First-principles data

Task: estimate the r²SCAN on HSE06 geometries result for the C-C pair (CP–CP) in zinc-blende InP [No. 216] (charge +1, spin 1/2, about Cs symmetry, nucleus: In with 1 C at 2.35 Å, 2 P at 2.61 Å and 1 In at 3.08 Å, 3.75 Å from the atom with the most spin) (remark: this charge is never the stable one).
Answer: net unpaired spin inside the atomic Voronoi polyhedron 0.080 electrons

Q: What does r²SCAN on HSE06 geometries give for the La-C pair (LaAl–CAl) in alpha-Al2O3 (charge +2, spin 1/2, about C1 symmetry, nucleus: O with 3 Al at 1.79 to 1.98 Å, 2.08 Å from the atom with the most spin)?
A: The net unpaired spin inside the atomic Voronoi polyhedron is 0.342 electrons.

Task: estimate the HSE06-D3(BJ)//r²SCAN+rVV10 result for the etch step (*O)3Si(OH) + FNO(g) → (*O)3SiF + OH(NO)(g) (FNO replacing OH) on OH-terminated a-SiO2, 4.1 OH/nm² (site with one Si atom initially bonded to four O atoms (1.59, 1.61, 1.64, 1.65 Å), 1.45 nm² surface cell) (remark: r2SCAN+rVV10 missed its lab check on barriers; a lower path may exist; one patch of a glass that a learned potential made; one site of one small amorphous model; the saddle may be that of another motion; the surface is metastable, as it has a lower form).
Answer: energy of the transition state relative to the isolated reactants 0.43 eV

Q: What does HSE06 give for the Ti-C pair (TiSi–CSi) in β-Si3N4 [No. 176] (charge -3, spin 1/2, about C1 symmetry, nucleus: Si with 4 N at 1.67 to 1.76 Å, 3.03 Å from the atom with the most spin) (remark: the isotropic part lacks core polarization)?
A: The Fermi-contact hyperfine coupling a for silicon-29 is -24.9 MHz and the anisotropic ²⁹Si hyperfine constant b (A∥ = a + 2b) is -0.79 MHz.

Task: estimate the RPBE//rev-vdW-DF2 result for AlCl3* → AlCl2* + Cl* on Al/Ni-terminated NiAl(110) with 1.2 iPr-dad per nm² (1.64 nm² cell, iPr-dad: 1,4-diisopropyl-1,4-diazabutadiene).
Answer: transition-state energy relative to the adsorbed reactant 0.31 eV and apparent activation energy relative to the gas-phase reactant -0.30 eV

Q: What does r2SCAN give for the C-As pair (CGe–AsGe) in diamond-cubic Ge (at the measured lattice, charge -1, C3v symmetry, atom: the defect's C, with 3 Ge as neighbours) (remark: the cell may be too small; may depend on the cell's size and k-points)?
A: The highest single-atom vibrational wavenumber with all other atoms frozen is 643 cm⁻¹, the Einstein-oscillator wavenumber ν̃_E for one atom vibrating along its second-stiffest axis in an otherwise rigid lattice is 642 cm⁻¹ and the Einstein-oscillator wavenumber ν̃_E for one atom vibrating along its axis of smallest force constant in an otherwise rigid lattice is 187 cm⁻¹.

Q: What does r2SCAN give for diffusion of interstitial Mn in NiSi2 [No. 225]?
A: The net atomic charge of Mn from Bader analysis, lowest-energy state is 0.24 e, the μ(Mn) in the lowest-energy state is 1.63 μB, the defect relaxation volume in the ground state is 5.2 Å3, the minimum Mn-Si distance in the ground state is 2.41 angstrom and the minimum Mn-Ni distance in the ground state is 2.74 angstrom.

Q: What does r²SCAN+rVV10 give for the etch step CH3Cl(g) → CH3 (on 3 Co) + Cl (on 3 Co) (CH3Cl breaking its C-Cl bond) on clean (0001) surface of cobalt (0.84 nm² surface cell) (remark: the saddle covers only a later part of the step; the saddle may be that of another motion)?
A: The chlorine-carbon distance in the transition-state geometry, for the bond that breaks is 4.65 angstrom and the lower-bound estimate of the imaginary harmonic frequency at the transition state is 208 cm⁻¹.

Q: What does LAK with a full core hole on r²SCAN geometries give for an O atom (neighbours In at 2.10 Å (which has 4 O), In at 2.17 Å (4 O), In at 2.18 Å (6 O), In at 2.25 Å (7 O); 2.7 Å from the defect) at an O vacancy (charge 0; the missing O was bonded to 4 In; nearest metals In at 1.7 Å, In at 2.2 Å, In at 2.4 Å, In at 2.8 Å and In at 3.3 Å) in amorphous In-Ga oxide (In:Ga = 3:1) (remark: such values missed their lab check; a learned potential made the glass; it may ionize in a larger cell)?
A: The shift in the O K-edge absorption threshold with respect to the same atom without the defect is -0.73 eV and the O K-edge XANES centroid shift (same atom, with defect minus without) is -0.12 eV.

Q: What does r²SCAN+rVV10 give for a periodic anatase TiO2/SnO2 (100) heterostructure (alternating 2 and 1 cation planes, zero stress) (remark: not checked against measurements)?
A: The energy relative to 0.667 anatase TiO2 + 0.333 rutile SnO2 is 184.3 meV per formula unit.

Task: estimate the one-shot HSE06 on r²SCAN+rVV10 orbitals and geometries result for a substrate-free HfO2 film with a thickness of 8 cation layers, cut parallel to the (101) plane of the polar Pca21 crystal (polar axis along c, under -1.5% biaxial strain, clean surfaces) (remark: not checked against measurements; it may have no barrier to the lower form; only metastable; the k-mesh can miss a band edge).
Answer: ionization potential of the positively poled surface 4.71 eV, ionisation potential at the negatively polarised face 7.58 eV, electron affinity χ of the positively poled surface 1.40 eV, EA (negative polar face) 4.27 eV and calculated E_gap (counting any surface states) 3.3 eV

Q: What does r²SCAN + harmonic transition-state theory give for silicon dangling bond with two Si neighbors and one O neighbor, near the interface between Si(001) and SiO2 (1.2 Å into the Si from interface 1, total charge 0, reaction: Si-H → bare Si + H on a nearby anion) (remark: one path at one site in one model; the products have a lower arrangement; only H's modes are counted; no tunnelling; the same calculation in HSE06 missed its lab check)?
A: The reverse-rate isotope ratio, H over D, at T = 125 °C is 4.5 and the reverse-rate isotope ratio, H over D, at T = 400 °C is 2.5.

Q: What does r²SCAN on HSE06 geometries give for In on Si's site next to interstitial Cr in diamond cubic Si [Fd-3m] (charge 0, spin 5/2, about C3v symmetry)?
A: The total spin-up minus spin-down population of the Cr atoms is 3.78 electrons, the total spin-up minus spin-down population of the In atoms is 0.06 electrons and the total spin-up minus spin-down population of the Si atoms is 1.17 electrons.

Task: estimate the r2SCAN result for Ru-for-Si substitution at the Si-terminated CoSi2(111)/N-terminated TaN(0001) (WC-type) CSL interface (substitutional on Si (1.8 Å from the interface plane, one solute per 0.86 nm²), 7:12 commensurate cells, misorientation 10.9°, TaN strains -2.2% and -2.2%) (remark: not checked against measurements; an idealized interface, with no sites tried inside the TaN; a lower structure may exist; the clean interface may be only metastable).
Answer: ΔE_seg from a substitutional site in bulk CoSi2 (negative = attractive) -0.59 eV

Task: estimate the r2SCAN result for fcc Rh Σ9 (221)[1-10] symmetrical tilt grain boundary with Mo impurity (solute swapped for a Rh atom 2.4 Å from the plane of the boundary, one per 0.87 nm² of boundary area) (remark: this method missed its lab check).
Answer: impurity segregation energy with respect to the substitutional position in bulk Rh (negative = attractive) 0.22 eV

Q: What does rev-vdW-DF2//r²SCAN+rVV10 give for the reaction O-Ga(NMe2)2* + H2O → O-Ga(NMe2)(OH)* + HNMe2 (co-reactant's ligand exchange; following O-H* + Ga(NMe2)3 → O-Ga(NMe2)2* + HNMe2; the grafted Ga is bonded to one O and one OH of the surface) on hydroxylated rutile-phase SnO2(110) bearing 4.7 terminal and 4.7 bridging OH groups per nm² (1.29 nm² surface cell) (remark: r2SCAN+rVV10 missed its lab check on barriers; a barrierless path may exist; other bonds change too; sensitive to the slab's thickness; the reference surface relaxed to a lower form; the starting surface has a lower form; the surface rearranged as it relaxed)?
A: The apparent activation energy (TS relative to the separated reactants) is 0.16 eV.